Calculated properties

Task: estimate the r2SCAN+rVV10 result for antipolar o-ZrO<sub>2</sub> (Pbca) (polar-phase (011) in-plane lattice, ε<sub>∥</sub> = +1%, this phase in its lowest-energy epitaxial orientation).
Answer: volume per cation site 34.11 Å³ and mean in-plane stress (positive if tensile) 4.8 GPa

Q: What does DD-PBE0 on HSE06 geometries give for Cl on O's site next to Ga on Al's site in α-Al2O3 (R-3c) (charge +2, spin 1/2, about C1 symmetry, nucleus: Ga with 4 O at 1.80 to 2.11 Å and 1 Cl at 2.33 Å, part of the defect, 2.63 Å from the atom with the most spin) (remark: the isotropic part lacks core polarization)?
A: The isotropic ⁶⁹Ga hyperfine coupling a is -21.6 MHz and the axial ⁶⁹Ga hyperfine coupling b (A∥ = a + 2b) is 0.59 MHz.

Task: estimate the binary-encounter-Bethe (BEB) theory on G0W0 levels//ωB97X-D3(BJ) result for gaseous InMe2F (name: fluorodimethylindium) (remark: not checked against measurements).
Answer: total electron-impact ionization cross section at 100 eV 11.7 Å², total electron-impact ionization cross section at 200 eV 9.80 Å², total electron-impact ionization cross section at 500 eV 6.08 Å² and total electron-impact ionization cross section at 1000 eV 3.78 Å²

Task: estimate the HSE result for Ta on Zn's site in MgZn3Se4 (P-43m) (an ordered alloy, with the pure elements as reservoirs) (remark: a hybrid suits this metal reservoir poorly; not checked against measurements).
Answer: formation energy with Fermi level in mid gap 2.22 eV, most stable charge with Fermi level in mid gap 1 e, formation energy with Fermi level at valence band top (charge +3) -0.72 eV, formation energy with Fermi level at valence band top (charge +2) -0.20 eV, formation energy with Fermi level at valence band top (charge +1) 0.90 eV and formation energy with Fermi level at valence band top (charge 0) 3.51 eV

Task: estimate the PBEsol on HSE06 geometries result for N replacing O paired with Sc replacing Hf in monoclinic hafnium oxide (charge +1, spin 1/2, on the O site with 3 Hf at a mean 2.08 Å, about C1 symmetry, nucleus: Hf with 7 O at 2.07 to 2.26 Å, 3.1 Å from the atom with the most spin).
Answer: net spin on the atom (in its Voronoi cell) 0.008 electrons

Q: What does RPBE give for Ti occupying Mo sites at the coincidence-lattice interface of tetragonal MoSi<sub>2</sub>(110) against N-terminated TiN(111) (area per solute 0.71 nm², supercell with 4:9 surface cells, rotation angle 0.1°, in-plane strains in TiN of 0.9% and 0.6%) (remark: not checked against measurements; an idealized interface, with no sites tried inside the TiN; the solute relaxes over 1 Å off that site)?
A: The segregation energy from a substitutional site in bulk MoSi2 (negative if bound) (most stable site) is -2.32 eV.

Task: estimate the CCSD(T)//ωB97X-D3(BJ) result for the gas-phase dissociative ionization e⁻ + InMe(NEt2) → In(NEt2) + CH3⁺ + 2 e⁻ (remark: not checked against measurements).
Answer: thermochemical threshold energy at 0 K 10.53 eV

Q: What does TASK give for O vacancy in the vicinity of the a-InGaZnO<sub>4</sub>/a-SiO<sub>2</sub> interface (model no. 2) (0.5 Å into the a-InGaZnO<sub>4</sub> from interface 2) (remark: one site in one model; one charge is only metastable; the defect moves or rebonds away from this site; a lower structure may be missing; the same calculation in HSE06 missed its lab check)?
A: The transition level above valence band of amorphous InGaZnO4 (+2/+1) is 3.82 eV.